transition-state theory on HSE06-D3(BJ)//r²SCAN+rVV10 run on amorphous SiO₂ with 4.1×10¹⁴ OH/cm², reaction [CH2O3S]H* + RuO4 → [CH2O3S]ORuO2(OH)* at a full inhibitor layer of methanesulfonic acid (bound by MeSO3H + OH* → CH3SO3* + H2O; 3.4 per nm²), surface cell area 1.45 nm², p = 10 Pa (remark: not checked against measurements; an unconfirmed saddle; one patch of a glass that a learned potential made; the slab has a lower form; with estimated vibrations) finished: Arrhenius parameter Ea for the rate constant from the adsorbed state at 250 °C = 1.35 eV, log10 of the forward rate constant from the adsorbed state (s⁻¹) at 250 °C = -1.5, common logarithm of the rate coefficient for the reverse process (per second) at 250 °C = -13.8, log10 of the reaction probability per surface collision at 250 °C = -12.5